First-principles data

Cu3ZnTe4 (P-43m) was studied in PBEsol, where its formation energy equals -0.07 eV/atom. Within PET-OMat-S (machine-learned potential), ZrNbGaC (P-3m1) (0% unlike-species pairs, P3m1 ordering) is found to have an energy relative to the P-6m2 order with 33% unlike pairs of 3.625 meV/atom. Within PBEsol, NiTiO3 (R-3) (62% unlike-species pairs, R-3 ordering) (remark: not the ground state) is found to have a largest spin moment on one atom of 1.489 μB and an energy relative to the R-3 order with 25% unlike pairs of 46.90 meV/atom. When NiTiO3 (trigonal, R-3) is measured, the ordered moment is 2.2 μB (for Ni, 4.2 K). VNi (P4/mmm) was studied in HSE06, where its density of states within about 0.2 eV of the Fermi level equals 0.584 states/eV per atom, its mean Fermi velocity equals 5.221 10⁵ m/s, its shear modulus (Hill average) equals 92.46 GPa, its Young's modulus (Hill average) equals 244.5 GPa, its elastic constant C11 equals 441.4 GPa and its elastic constant C12 equals 94.10 GPa.